Computed values

With DFT (r2SCAN), we obtain for Ni16Ge4Si4C (space group Cm) (spin-paired calculation) a formation energy from the elements of -0.25 eV atom⁻¹.

With r2SCAN+U, we obtain for CuNi16IrO18 (space group P312) a formation energy from the elements of -1.11 eV atom⁻¹.

With hybrid DFT (HSE06), we obtain for ordered CdGe0.5Si0.5P2 (space group I-4) a formation energy from the elements of -0.22 eV atom⁻¹.

Calculations on CsPrTeBr2 (space group Pnma) with r2SCAN+rVV10 yield a ρ of 4.80 g/cm3 and an energy relative to the most stable decomposition products of 32 meV atom⁻¹.

With DFT (r2SCAN), we obtain for Os4Ir (space group I4/m) a ρ of 22.48 g/cm3, an energy relative to the most stable decomposition products of 105 meV atom⁻¹, an atomization energy per atom of 7.83 eV atom⁻¹ and a DOS at E_F of 0.71 per eV per atom.

Calculations on the (100) surface of HfTi3Ru4 (space group Im-3m) with DFT (r2SCAN) yield a specific surface energy of 2.83 J/m2.

With DFT (r2SCAN), we obtain for Li15Au4 (space group I-43d) a volume per atom of 16.4 Å^3/atom.

With r2SCAN+U+V (U and V by linear response), we obtain for Rb2NiAs2 (space group Cmcm) (element: Ni) a maximum atomic moment m_max within r²SCAN+U+V of 0.00 Bohr magnetons.

Calculations on ordered GaSb0.25As0.25P0.5 (space group I-4) with hybrid DFT (HSE06) yield a calculated E_g (direct) of 1.52 eV and a calculated band gap with SOC of 1.42 eV.

With r2SCAN+rVV10, we obtain for K3Co2Se3F (space group Amm2) a calculated E_g (direct) of 0.80 eV.

Calculations on TlRh2O4 (space group P21/m) with DFT (r2SCAN) yield an elastic shear modulus of 28 GPa and a tensile modulus of 76 GPa.

With r2SCAN+rVV10, we obtain for Sr4GeTe2 (space group Pnma) an elastic shear modulus of 18 GPa and a tensile modulus of 45 GPa.

Calculations on ZnAl3GeN5 (space group P2_1) with hybrid DFT (HSE06) yield a calculated energy gap of 4.56 eV.

Calculations on KHfO(AsO4) (space group Pna2_1) with hybrid DFT (HSE06) yield a calculated energy gap of 5.67 eV.

Calculations on the (30-32) surface of Mg3Ga2Te4O18 (space group P321) with DFT (r2SCAN) yield a specific surface energy of 1.22 J/m2.

With r2SCAN+rVV10, we obtain for LaSmO2I2 (space group Pmma) a stabilisation energy of the self-trapped hole relative to the delocalised hole of 0.18 eV and an ε_STH − ε_VBM of 1.11 eV.

With DFT (r2SCAN), we obtain for ordered Hf0.5Zr0.5I4 (space group P-1) a ρ of 4.86 g/cm3, an energy relative to the most stable decomposition products of 1 meV atom⁻¹ and an atomization energy per atom of 3.28 eV atom⁻¹.

With hybrid DFT (HSE06), we obtain for Ba2CaH2O2 (space group I4/mmm) a calculated E_g (direct) of 4.61 eV, a calculated band gap with SOC of 4.14 eV, a ρ of 4.25 g/cm3 and an energy relative to the most stable decomposition products of 56 meV atom⁻¹.

With DFT (r2SCAN), we obtain for the (001) surface of ordered Mg0.75Zn0.25O (space group P4/mmm) a specific surface energy of 0.98 J/m2.

Calculations on NaLiMgSiTe4 (space group P2_1/c) with hybrid DFT (HSE06) yield a calculated E_g (direct) of 2.54 eV, a calculated band gap with SOC of 2.26 eV, a ρ of 3.73 g/cm3 and an energy relative to the most stable decomposition products of 24 meV atom⁻¹.

Calculations on NbSeS2 (space group P-1) with r2SCAN+rVV10 yield a bulk elastic modulus of 46 GPa.

Calculations on Na2MgSbBr (space group P4/nmm) with HSE06 with spin-orbit coupling yield a difference between the direct and fundamental band gaps (HSE06+SOC) of 0.02 eV and a SOC-induced band gap narrowing (HSE06) of 0.17 eV.

Calculations on Cd3Sn2TeI4Br4 (space group P-3m1) with r2SCAN+rVV10 yield an elastic shear modulus of 9 GPa and a tensile modulus of 25 GPa.

With r2SCAN+U, we obtain for perovskite CaMoO3 an elastic shear modulus of 83 GPa and a tensile modulus of 216 GPa.

Calculations on CaMg2B14C6N8 (space group P-3) with DFT (r2SCAN) yield a volume per atom of 9.7 Å^3/atom.

Calculations on La16Au24Al7Pb (space group Fmm2) with DFT (r2SCAN) yield a ρ of 10.44 g/cm3, an energy relative to the most stable decomposition products of 11 meV atom⁻¹, an atomization energy per atom of 4.47 eV atom⁻¹ and a DOS at E_F of 0.62 per eV per atom.

With r2SCAN+rVV10, we obtain for Ta2BS2 (space group R-3m) a calculated energy gap of 0.00 eV.

Calculations on Li2CdSiTe2S2 (space group C2) with an optimally tuned hybrid (PBE-based, with a spin-orbit correction) yield a calculated difference between the minimum direct gap and the fundamental gap with the optimally tuned hybrid functional of 0.00 eV.

With DFT (r2SCAN), we obtain for Ni6IrAl6Si2 (space group R3m) an elastic shear modulus of 63 GPa and a tensile modulus of 169 GPa.

Calculations on Sr7Ru12O36(O2)2 (space group P1) with DFT (r2SCAN) yield a volume per atom of 14.0 Å^3/atom.

With DFT (r2SCAN), we obtain for Sr6Mg19Al4 (space group F-43m) a volume per atom of 26.8 Å^3/atom.

With DFT (r2SCAN), we obtain for TlIn15Sn16O56 (space group R-3m) a formation energy from the elements of -1.73 eV atom⁻¹.